Simulation summary

Si0.5Ge0.5(100)-(2×1) with its dimer atoms each bearing one H, etch step H(g) → H (on the site's own Si), with the surface's Ge-Si (the named bond) parted (the first reaction of H• near the Si-Ge back bond of (*Ge)2SiH2; once the site has reacted with 1 H2), starting geometry around one Si atom: Si-H bonds of 1.49 and 1.49 Å, Si-Ge bonds of 2.38 and 2.38 Å, in a cell of 1.22 nm² by r2SCAN+rVV10 (remark: this method missed its lab check on barriers; another bond may react more easily; no saddle was found; one random arrangement of the alloy; semilocal DFT tends to lower or remove radicals' barriers) => activation barrier (from the start of the path) 0.00 eV
a-InGaZnO4 at a low density of 5.24 g/cm³, Zn atom (bonded to 4 O; 3.42 Å from the defect) at interstitial H (charge -1; as H on metal; nearest metals Zn at 1.6 Å, In at 2.0 Å, Ga at 2.9 Å, Ga at 3.1 Å and In at 3.3 Å) by r2SCAN meta-GGA (remark: not checked against measurements; a learned potential made the glass; usually not the lowest form at this charge; without the cell's charged background, about 0.2 eV higher per unit of positive charge; with the core hole its sign may differ) => initial-state Zn 1s binding-energy shift (relative to its element's mean in the defect-free film) -0.77 eV, initial-state Zn 1s binding-energy shift (relative to the same atom without the defect) -0.61 eV
Mo(NtBu)2(NMe2)2 adsorbed on bare Cu(111), coverage 0.67 per nm², intact by r2SCAN+rVV10 => net Bader charge on the adsorbate -0.10 e, work function change on adsorption -1.73 eV
cleavage of the Ge–Si bond by aqueous F⁻ in the Ge(OH)2F-SiH3 cluster model of SiGe, 3 added explicit waters, c(etchant) = 1 mol/L, associative path instead of the lowest path located by ωB97M-V/SMD//B3LYP-D4 (remark: this method missed its lab check; ωB97M-V's barriers for Ge and SiGe are far above those from measured etch rates) => Gibbs energy barrier at 25 °C (largest rise from the reactants or any minimum reached first) 160.6 kJ/mol
single Mn atom on S-deficient freestanding monolayer 1T-HfS2, one S atom removed from the top surface, adsorption from the upper side, relaxed by r2SCAN+rVV10 => Bader charge of Mn 0.42 e, shortest Mn-S distance 2.41 Å, shortest Mn-Hf distance 2.90 Å
amorphous In-Ga-Zn-O (In:Ga:Zn = 2:1:1), O atom (bonded to 2 In and 1 Zn; 3.82 Å from the defect) at interstitial H (charge -1; as H on metal; nearest metals In at 1.9 Å, In at 1.9 Å, In at 2.9 Å, Zn at 3.3 Å and Ga at 3.4 Å) by LAK on r2SCAN geometries (remark: such values missed their lab check; a learned potential made the glass; usually not the lowest form at this charge; the sign means little, as η is near 1) => quadrupole coupling C_Q of ¹⁷O -4.72 MHz
hydroxylated (111) face of MgO with chlorine in place of 1.1 of the original 13.1 bridge-bonded OH groups per square nanometer, reaction OH(surface) + 1/2 Cl2(g) → Cl(surface) + 1/2 O2(g) + 1/2 H2(g), 0.92 nm² supercell by r2SCAN+rVV10 (remark: not checked against measurements) => mean reaction energy (from zero up to this coverage) 1.13 eV
an isolated pair of neutral As and Re atoms, lowest electronic state found, relative to the separate atoms by scalar-relativistic MP2 (remark: not checked against measurements; lacks spin-orbit coupling, which matters here) => interaction energy (1 Å apart) 190.5 eV, interaction energy (1.1 Å apart) 120.8 eV, interaction energy (1.2 Å apart) 77.54 eV, interaction energy (1.3 Å apart) 49.69 eV, interaction energy (1.4 Å apart) 31.12 eV, interaction energy (1.5 Å apart) 18.18 eV